According to HSE, Pd on Si's site in beta-Si3N4 (space group P63/m) (charge +1, spin 1/2, about Cs symmetry, nucleus: Si with 4 N at 1.72 to 1.73 Å, 3.15 Å from the atom with the most spin, mean of 2 alike) (remark: the isotropic part lacks core polarization) has a ²⁹Si isotropic hyperfine coupling constant of -5.83 MHz and a silicon-29 dipolar hyperfine coupling constant (A∥ − A_iso)/2 of -1.40 MHz.

According to optB88-vdW on rev-vdW-DF2 geometries, an ordered monolayer of the phosphonic acid C12H27O3P (R-PO(OH)2 → RPO3H* + H*, R = dodecyl, H* on a surface anion) on clean β-Ga₂O₃(010) slab (grafting density 1.46 molecules/nm², 1 per simulation cell) (remark: this kind of calculation missed its lab check; such changes were mostly too negative; protons moved, so the layer isn't quite the equation's product) has a ΔΦ (vacuum level shift, no band bending) of 0.21 eV.

At the r²SCAN level, an O atom (bonded to 3 In and 1 Zn; to 2 In and 1 Zn without the defect; 2.67 Å from the defect) at interstitial H (charge -1; as H on metal; nearest metals In at 2.0 Å, In at 2.1 Å, In at 2.8 Å, In at 3.0 Å and Zn at 3.0 Å) in amorphous In-Zn-O with In:Zn = 2:1 (remark: not checked against measurements; a learned potential made the glass; usually not the lowest form at this charge; includes a lasting rearrangement of the glass; without the cell's charged background, about 0.2 eV higher per unit of positive charge; with the core hole its sign may differ) shows an initial-state oxygen 1s core-electron binding energy minus its mean value in the film without defects of -0.18 eV and an initial-state oxygen 1s core-electron binding energy minus that of the same atom without the defect of -0.01 eV.

According to rev-vdW-DF2, AlCl₃ on Al/Sc-terminated Al₃Sc(111) with 5.2 preadsorbed I atoms/nm² (slab cell with a surface area of 1.16 nm²) has a shortest Cl–Al bond length between adsorbate and surface of 2.81 angstrom and a maximum Al-Cl bond length within the adsorbate of 2.20 angstrom.

According to ωB97X-D3(BJ), the transition state for the oxidative addition reaction PtCl₂(CO) + HBr → PtHBrCl₂(CO) in the gas phase (singlet reaction channel) has an interatomic distance R(Br-H) of the cleaving bond of 2.00 angstrom, a MBO(Br–H) for the breaking bond of 0.31, a bond-forming Pt···Br distance of 2.40 angstrom, a Mayer bond order of the forming Pt-Br bond of 0.74, a bond-forming Pt···H distance of 1.57 angstrom and a Mayer bond order of the forming Pt-H bond of 0.70.

At the ωB97M-V//ωB97X-D3(BJ) level, the gas-phase ligand exchange IrH3F3 + SiH4 → IrH4F2 + SiH3F (remark: not checked against measurements; a species has a lower, rearranged form; strong spin-orbit coupling is left out; a species is a high-lying quartet, not what would really form) shows an enthalpy of reaction at 298 K of -137.4 kJ/mol, a ΔG_rxn (100 °C, 1 bar) of -145.5 kJ/mol, a ΔG_rxn (200 °C, 1 bar) of -147.6 kJ/mol, a ΔG_rxn (300 °C, 1 bar) of -149.8 kJ/mol and a ΔG_rxn (400 °C, 1 bar) of -151.9 kJ/mol.

According to HSE, Al replacing Sc complexed with an O vacancy in bixbyite Sc₂O₃ (most favourable atomic arrangement for each defect charge) (remark: not checked against measurements) has an Ω_rel at q = 0 of -7.6 Å³, a lowest (most negative or least positive) strain derivative of the formation energy among defect orientations, (001) biaxial tension, q = 0 of 83 meV/%, a max. slope of formation energy vs. (001) biaxial tensile strain across orientational variants of the defect, charge 0 of 114 meV/%, a rate of change of the formation energy with uniaxial-stress tensile strain along [110], q = 0, lowest value over orientations of 25 meV/% and a strain derivative of the defect formation energy for uniaxial stress along [110] (tensile strain positive), charge state 0, maximum over defect orientations of 57 meV/%.

At the HSE06-D3(BJ)//r2SCAN+rVV10 level, the reaction O-H* + O-Si(SiCl3)Cl2* → (O)2Si(SiCl3)Cl* + HCl (later ligand exchange; following O-H* + Si2Cl6 → O-Si(SiCl3)Cl2* + HCl; the grafted Si is bonded to one OH of the surface; SiCl3 = trichlorosilyl) on hydroxylated monoclinic HfO₂(1̄11) surface bearing 2.3 terminal OH and 2.3 bridging OH per nm² (A_cell = 1.31 nm²) (remark: a surface group had already gained or lost an atom, unlike in the equation; the starting fragment isn't quite the equation's) shows a theoretical thin-slab band gap with surface states for the starting surface of 5.58 eV, an E_HOMO − E_vac of the slab before the reaction step of -7.79 eV, an E_LUMO of the slab vs. vacuum (before the step) of -2.22 eV, a theoretical final-state band gap Eg of the thin slab (with surface states, without any gas-phase product) of 5.50 eV, a highest occupied level of the slab relative to the vacuum level after the reaction and removal of any gaseous product of -7.89 eV and a slab LUMO energy relative to vacuum after the reaction step (any gaseous product removed) of -2.40 eV.

At the HSE06 on r2SCAN geometries level, an O atom (bonded to 1 In and 3 Zn; 3.49 Å from the defect) at interstitial H (charge +1; as a hydroxyl; nearest metals Zn at 2.4 Å, Zn at 2.6 Å, Ga at 2.6 Å, In at 2.8 Å and Ga at 2.8 Å) in a-In–Ga–Zn–O with cation ratio In:Ga:Zn = 1:1:2 (remark: such values missed their lab check; a learned potential made the glass) shows an electric quadrupole coupling constant C_Q of the O-17 nucleus of 2.51 MHz.

According to ωB97X-D3(BJ), the gas-phase reaction W(OH)Cl₅ + H₂O → W(OH)₂Cl₄ + HCl has a first reactant's reacting W–Cl bond length of 2.27 angstrom, a W-Cl Mayer BO (reacting bond, reactant 1) of 1.16, a first reactant's Hirshfeld charge on tungsten of 0.63 e, a H–O bond length (reacting bond, second reactant) of 0.96 angstrom and a Mayer bond order of the reacting H-O bond in the second reactant of 1.00.

According to r2SCAN+rVV10, wurtzite Al₀.₇₅Sc₀.₂₅N with 4.17% of the anions replaced by P (fully relaxed, one Al₃₆Sc₁₂P₂N₄₆ SQS, lowest unconstrained polarization switching pathway found for 48 f.u.) has a volume per cation at the transition state of 23.40 Å³, a c/a ratio at the transition state of 1.555 and a theoretical VBM–CBM gap (at the transition state) of 2.88 eV.

According to r2SCAN on HSE06 geometries, Y replacing Sn in cassiterite (SnO₂) (charge +1, spin 1, about C2v symmetry, nucleus: Y with 6 O at 2.12 to 2.40 Å, part of the defect, 2.4 Å from the atom with the most spin) has an integrated spin magnetization in the atom's Voronoi volume of -0.013 electrons.

At the r²SCAN level, O_i near the a-HfO₂/a-In₂O₃ interface (at a depth of 1.0 Å in amorphous In₂O₃ from interface 1, first shell of 1 Hf + 2 In for defect charge +2 and 2 Hf + 2 In for -2) (remark: one site in one model; the glass itself may hold the carrier; the defect moves or rebonds away from this site; not converged with the cell's size; the same calculation in HSE06 missed its lab check) shows a (+2/0) charge transition level above the VBM of amorphous In₂O₃ of 0.44 eV.

At the binary-encounter-Bethe (BEB) theory on Hartree-Fock orbitals with an ωB97M-V threshold level, gaseous Si(nPr)Cl2 (name: dichloro(propyl)silicon) (remark: this method missed its lab check) shows a peak total electron-impact ionisation cross-section of 16.9 Å².

According to r²SCAN, an extra Ni atom in amorphous La2O3 (mean over cells' lowest sites) (remark: not checked against measurements; a learned potential made the glass; charge or spin leaves the guest in some cells) has a (1+/0) thermodynamic transition level above the valence band edge of 2.48 eV.

According to rev-vdW-DF2 on r2SCAN+rVV10 geometries, the reaction Si-CH3 + HBr → Si-Br + CH4 of one molecule with one Si-CH3 bond in OSG (SiCOH) with one methyl group per three Si atoms (modeled as Si₃₀C₁₀O₅₅H₃₀) (for one 1.83 Å Si–C bond selected for low transition-state energy, attacked Si coordinated by 3 O and 1 C, leaving C by 3 H and 1 Si, at 110°, 110° and 112° to the breaking bond) (remark: not checked against measurements; the glass is a bond-switching model) has an energy of the pre-reaction complex relative to the gas-phase molecule and the bare glass of -0.20 eV.